First-principles data

CaCu2Sn2 (space group C2/m), [001] axis strained uniaxially by -0.5%
functional: BLYP
mean atomic volume: 23.2 Å^3/atom